- trigonal FeKO6I in P312, 5 GPa: PBEsol+U largest local spin magnetic moment μ_spin 3.502 μB
- CsPbI3 in Cmcm, +1.6% biaxial strain in the (001) plane, other dimensions held: HSE06 hybrid DFT strong-absorption edge at α = 10 × 10⁴ cm⁻¹ 3.332 eV, R at 589 nm 15.15 %, refractive index at a wavelength of 589 nm 2.275, Im(ñ) at 589 nm 0.000, refractive index at a wavelength of 193 nm 1.476, Im(ñ) at 193 nm 0.504; vs experiment: unstrained CsPbI3 (phase not stated): refractive index = 2.46 (at 435 nm)
- hexagonal Ir6FeTi in P-6m2: WC (remark: not the ground state) magnetic moment 0.3 μB/atom
- orthorhombic ZnPdRuCa2 in Imm2: vdW-DF2 (remark: doubtful: it includes the strain energy of another functional's geometry) E_form -0.5 eV atom⁻¹